Within r2SCAN+rVV10, an adsorbed platinum cluster of 5 atoms on clean MgO(100) (lowest form found, unreacted with the surface) (remark: this method missed its lab check) is found to have a cluster binding energy per atom vs. separated adatoms on the surface (positive = bound) of 1.39 eV, an E_detach (one atom to an isolated adatom) of 2.04 eV, a formation energy per atom with respect to bulk metal of 2.00 eV, a binding energy per atom relative to free atoms (positive = bound) of 4.11 eV and an energy to split into supported clusters of 3 and 2 atoms of 3.11 eV.
the second transition state in the aqueous cleavage of the Si-As bond of Si(OH)3-AsH2 (a cluster model of arsenic-doped silicon) by water (3 further explicit waters, in pure water, associative path; at this point: Si-As breaks) was studied in B3LYP-D4/C-PCM, where its interatomic distance r(Si-As) for the bond to the departing group equals 3.255 Å and its magnitude of the imaginary wavenumber equals 82 cm-1.
a free-standing β-Ga2O3 (001) slab (C2/m phase) with 6 cation layers (indexed on a 12.2 × 3.0 × 5.8 Å cell, 2×1 cell, with 1 × (O replaced by 2 F) on each face per 37 Å² cell) was studied in r2SCAN+rVV10 (remark: not checked against measurements), where its effective coordination number in cation layer 1 from the surface, averaged over both faces equals 4.8, its effective coordination number in cation layer 2 from the surface, averaged over both faces equals 4.9 and its effective coordination number in cation layer 3 from the surface, averaged over both faces equals 4.9.
the gas-phase dissociative ionization e⁻ + RuCpH → RuH + Cp⁺ + 2 e⁻ was studied in PBE0-D3(BJ)//ωB97X-D3(BJ) (remark: not checked against measurements), where its thermodynamic threshold energy at 0 K equals 11.84 eV.
Within r²SCAN, a Ga atom (neighbours O at 1.81, 1.86 and 1.89 Å; nearest metal Zn at 2.54 Å; 2.2 Å from the defect) with the most spin in its sphere at an O vacancy holding one H (charge 0; as H on metal; the missing O was bonded to 1 Ga and 3 Zn; nearest metals Zn at 1.7 Å, Zn at 2.0 Å, Ga at 2.2 Å, Zn at 2.7 Å and Ga at 3.3 Å) in amorphous Ga-Zn oxide (Ga:Zn = 1:1) (remark: a learned potential made the glass; this form is never the stable one in HSE06) is found to have a s-orbital spin population in the atom's PAW sphere of 0.076 electrons, an on-site p spin magnetisation within the PAW radius of 0.088 electrons and an atomic d spin population ρ_d within the PAW radius of 0.022 electrons.
Within HISS, interstitial Pt in wurtzite GaN [P63mc] (net spin 1 μB at charge +1 and 0 μB at charge 0) (remark: such values missed their lab check) is found to have a vertical emission energy for radiative electron capture at charge state +1 of 1.60 eV, a vertical optical ionization energy, electron to the conduction band, initial charge state 0 of 3.19 eV, a classical (Franck-Condon) emission energy for radiative hole capture at charge 0 of 0.87 eV and a Franck-Condon photoionization energy for hole release from charge +1 of 2.46 eV.
Within ωB97M-V//ωB97X-D3(BJ), the gas-phase dissociation Zr(NH2)4⁺ → Zr(NH2)3⁺ + NH2 (remark: not checked against measurements) is found to have a fragmentation energy at 0 K of 1.85 eV.
Within harmonic transition-state theory on r2SCAN+rVV10//rev-vdW-DF2, the reaction SiHCl2* → SiHCl* + Cl* on Si-terminated C49-TiSi2(021) (axes a < c < b) (remark: the same calculation in rev-vdW-DF2 missed its lab check on barriers) is found to have a decadic logarithm of the forward rate coefficient in s⁻¹ at 200 °C of 5.6, a decadic logarithm of the forward rate coefficient in s⁻¹ at 300 °C of 6.8, a decadic logarithm of the forward rate coefficient in s⁻¹ at 400 °C of 7.6 and a 300 °C reverse rate constant per site at unit coverages, log10(k/s⁻¹) of 2.0.
The reaction Se-Se + HF → Se-F + H-Se of one molecule with one Se-Se bond in amorphous phase of GeSe2 (at one 2.31 Å bond picked as typical, with the attacked Se bonded to 1 Se and 1 Ge, and the leaving Se to 1 Se and 1 Ge at an angle of 100° to the bond) was studied in PBE0-D3(BJ) on r2SCAN+rVV10 geometries (remark: barely checked against measurements; a learned potential made the glass; probably about 0.2 eV too low, to judge by coupled cluster on molecules; the attacked bond doesn't fully break), where its E(TS) − E(free molecule) − E(empty glass) equals 2.06 eV and its barrier height from the molecule's lowest-energy configuration adjacent to the bond equals 2.41 eV.
The reaction Si2H6(g) + H* → SiH3* + SiH4(g) (exchange with a surface group; the molecule's Si atom gives one of its own H atoms to the leaving group, and takes the surface's) at a surface Ge atom on Ge(110):H (1.36 nm² cell) was studied in ωB97M-V//r2SCAN+rVV10 (remark: not checked against measurements), where its activation energy from the adsorbed state equals 1.93 eV, its E_TS relative to separated reactants equals 1.64 eV, its energy barrier of the reverse surface reaction, from adsorbed products equals 2.25 eV and its energetic span of the reaction path, desorption included (largest rise from any state to a later one) equals 1.93 eV.
polar orthorhombic (Pca21) HfO2 with La on 12.5% of the cation sites and compensating vacancies on 3.12% of the O sites ((001) film at -2% biaxial strain, one quasi-random Hf28La4O62 cell) was studied in r2SCAN+rVV10 (remark: the polar phase is strongly distorted), where its Born effective charge Z* of La (average) equals 4.27 e, its Born effective charge Z* of Hf (average) equals 5.17 e and its Born effective charge Z* of O (average) equals -2.61 e.
Within r2SCAN+rVV10, the band of the Ge-H stretch of GeH bonded to Si (one mode per cell) at the reacting site after the step GeH3* → GeH* + H2(g) (at two bonded surface atoms (Si-GeH3 and Si-H)) on Si(110) slab with H atoms on the remaining surface sites (1.3 nm² cell) (remark: not checked against measurements; this method's intensities are noisy on Si and Ge, and weak ones by twofold or more; the product may have lower forms) is found to have an IR band intensity per simulation cell (electric field along the surface normal) of 3.0 km/mol.
Vacancy-assisted diffusion of substitutional vanadium on Mo sites in bcc Mo (path: the lowest for long-range travel) was studied in RPBE (remark: a rival form or path lies close; the same calculation in PBEsol missed its lab check), where its migration volume (positive if pressure raises the barrier) equals 1.2 Å3, its strain derivative of the migration barrier for biaxial strain in the (110) plane (tensile positive), minimum over orientations equals -53 meV/%, its strain derivative of the migration barrier for biaxial strain in the (110) plane (tensile positive), maximum over orientations equals 11 meV/% and its strain coefficient of the migration energy under uniaxial tension along [100] equals -9 meV/%.
A surface O atom (bonded to Si, and to S of the adsorbate; accepting an H bond from O; 0.9 Å below the adsorbate-free surface's top heavy atom) beside reacted SO2 (inserted into a surface Si-O bond) on amorphous SiO2 with 4.1 OH per nm² (coverage 0.69 per nm²) was studied in r2SCAN ΔSCF on r2SCAN+rVV10 geometries (remark: its lab check passed, but had no case like this; one small patch, and a learned potential made the glass; the surface is metastable, as it has a lower form; other products may be lower), where its O 1s BE (vs. E_vac of the adsorbate-free surface, one-point calibration to experiment) equals 538.83 eV, its E_B(O 1s) − E_B(substrate O 1s) equals 0.62 eV, its ΔBE_initial(O 1s) vs. substrate peak equals 1.03 eV and its core-hole screening contribution to the O 1s BE shift relative to the substrate signal equals -0.41 eV.
Within harmonic transition-state theory on optB88-vdW//rev-vdW-DF2, the reaction acac* + HI* → Hacac* + I* on Ni(111) (Hacac: acetylacetone (enol), acac: acetylacetonate) (remark: the same calculation in rev-vdW-DF2 missed its lab check on barriers) is found to have a log10(k_f/s⁻¹) at 200 °C, per site at unit coverages of 12.3, a log10(k_f/s⁻¹) at 300 °C, per site at unit coverages of 12.4, a log10(k_f/s⁻¹) at 400 °C, per site at unit coverages of 12.5 and a 300 °C reverse rate constant per site at unit coverages, log10(k/s⁻¹) of 0.6.
Within r²SCAN, a Zn atom (neighbours O at 1.89, 1.96, 2.05 and 2.11 Å; H at 1.77 Å; nearest metal In at 3.01 Å; 1.77 Å from the defect) at an O vacancy holding two H (charge +1; as two H on metals; the missing O was bonded to 2 In and 1 Zn; nearest metals Zn at 1.8 Å, In at 2.1 Å, In at 2.2 Å, In at 3.2 Å and In at 3.4 Å) in amorphous oxide of In and Zn in the atomic ratio 1:1 (remark: a learned potential made the glass; the structure isn't a minimum in HSE06; this form is never the stable one in HSE06) is found to have a s-orbital spin population in the atom's PAW sphere of -0.009 electrons, an on-site p spin magnetisation within the PAW radius of -0.005 electrons and an atomic d spin population ρ_d within the PAW radius of 0.086 electrons.
an O vacancy decorated with NH near the interface of amorphous Al2O3 on amorphous InGaZnO4 (1.5 Å into the amorphous InGaZnO4 from interface 1) was studied in r²SCAN (remark: one site in one model; one charge is only metastable; the glass itself may hold the carrier; the same calculation in HSE06 missed its lab check), where its (+2/+1) charge transition level above the a-InGaZnO4 VBM equals 1.66 eV.
H2S on clean Co(0001) (coverage 1.19 per nm², intact) was studied in r2SCAN+rVV10 (remark: at best metastable, as a reacted form is lower in r2SCAN+rVV10), where its deformation energy of the surface equals 0.12 eV, its adsorbate preparation energy equals 0.01 eV, its interaction energy between the distorted adsorbate and distorted surface equals -1.03 eV, its change in nonlocal dispersion energy on adsorption equals -0.24 eV, its ΔZPVE upon adsorption equals 0.08 eV and its highest harmonic vibrational frequency of the adsorbate equals 2482 cm-1.
The etch step (*N)2SiF2 + H2O(g) → (*N)SiF2(OH) + *NH (H2O breaking the Si-N back bond; once the site has reacted with 1 HF) on amorphous Si3N4 with 4.3 F and 4.3 NH per nm² (at a site where one Si atom starts bonded to F at 1.58, F at 1.58, N at 1.73, N at 1.74 Å, 1.16 nm² cell) was studied in r2SCAN+rVV10 (remark: one patch of a glass that a learned potential made; one site of one small amorphous model; the surface is metastable, as it has a lower form), where its Si-O separation at the saddle point (bond formed in the reaction) equals 1.88 Å, its N-H separation at the saddle point (bond formed in the reaction) equals 1.26 Å, its O-H separation at the saddle point (bond broken in the reaction) equals 1.25 Å, its Si-N separation at the saddle point (bond broken in the reaction) equals 1.91 Å and its lower bound on ν‡, the imaginary frequency at the saddle point equals 1085 cm-1.
Within r2SCAN+rVV10, a rutile-based superlattice of TiO2 and ZrO2 layered parallel to the (100) plane (2 and 1 cation planes in turn, stress-free, space group Pnn2, the ideal rutile cell's axes) (remark: not checked against measurements; the rutile cell can't hold a distortion that may lower it; the cell is polar, so this may be a frozen ferroelectric's response; undoped rutile TiO2 comes out much too soft) is found to have an ionic dipole moment per unit volume from formal charges of 21.4 μC/cm².
Within ωB97X-D3(BJ), gaseous SeOCl2⁻ (doublet, anion of: dichlorooxoselenium) is found to have a Hirshfeld atomic charge of Se of 0.30 e, a Hirshfeld atomic charge of O of -0.34 e, a q_Hirshfeld per Cl atom of -0.48 e, a spin population (Hirshfeld) of the selenium atom of 0.56, a spin population (Hirshfeld) of the oxygen atom of 0.38 and a Hirshfeld spin on each Cl of 0.03.
oxygen vacancy in W(110)/a-Al2O3/W(110) stack (8.4 Å from the electrode's outer plane at interface 2, in the amorphous Al2O3, at a site bonded to 3 Al, 8.8×10¹³ per cm²) was studied in LAK (remark: one site in one model; includes a wider rearrangement of the stack; a lone defect's would differ; not checked against measurements), where its defect formation energy at the electrode Fermi level, referenced to O2 molecules equals 6.72 eV, its ΔE_scav for O from this site to an interstitial position in the bulk-like part of the electrode (< 0 favourable) equals 7.46 eV and its interface segregation energy of O from this site, nearer interface (negative if favourable) equals 2.53 eV.
Within transition-state theory on ωB97M-V//r2SCAN+rVV10, the reaction O-H* + HfCl4 → O-HfCl3* + HCl at a full inhibitor layer of trimethoxy(propyl)silane (bound by Si(nPr)(OMe)3 + H* → SiC5H13O2* + CH4O; 2.5 per nm²) on a-HfO2 with an OH site density of 6.7 sites/nm² (1.19 nm² cell, gas at 10 Pa) (remark: not checked against measurements; from a constrained structure, not a true saddle; one patch of a glass that a learned potential made; the true top may be higher; with estimated vibrations) is found to have a log10 of the surface reaction rate constant relative to the adsorbed state, k in s⁻¹, T = 250 °C of -2.6.
F_i in wurtzite BeO (charge -1, no free-carrier scattering, averaged over directions) was studied in PBEsol (partly with r2SCAN force constants) + T-matrix and Boltzmann transport (remark: the same calculation in r2SCAN missed its lab check on dopants that give free carriers; the defect's scattering is probably a little low), where its threshold defect concentration (10% decrease in lattice thermal conductivity κ_lat, 300 K) equals 5e+18 cm^-3 and its threshold defect concentration (50% decrease in lattice thermal conductivity κ_lat, 300 K) equals 6e+19 cm^-3.